Calculated properties

r²SCAN+rVV10 run on Zr0.114Hf0.886S2 in P-3m1, #164, statistically disordered mixed crystal finished: heat of mixing = 0.2 meV per atom, mixing enthalpy interaction parameter = 0.007 eV per shared site, mass density = 5.75 g cm⁻³, volume expansion relative to Vegard's rule = -0.1 %